Calculated properties

We ran DFT (r2SCAN) on recoil-free γ-ray resonance absorption by gold-197 in cubic Ba6Sr2RhAu [Fm-3m, No. 225] and found that its Au quadrupole splitting is 0.00 mm/s.
When the 197Au Mössbauer spectrum of YCu4Au [F-43m] is calculated with DFT (r2SCAN), the Au quadrupole splitting is 0.00 mm/s.
When recoil-free γ-ray resonance absorption by gold-197 in cubic PdPtAuIn [F-43m, No. 216] is calculated with DFT (r2SCAN), the Au quadrupole splitting is 0.00 mm/s.
When the 197Au Mössbauer spectrum of LiMgAuSn [F-43m] is calculated with DFT (r2SCAN), the Au quadrupole splitting is 0.00 mm/s.